Computed values

Pt7Ni5 (Pmm2), -1% biaxial strain in the (010) plane; PBEsol; density of states within about 0.4 eV of the Fermi energy: 1.442 states/eV per atom; spin polarization near the Fermi level: -38.06 %; maximum spin magnetic moment on a single atom: 0.796 μ_B; elastic strain energy: 3.081 meV atom⁻¹; average in-plane normal stress (+ tensile, − compressive): -3.496 GPa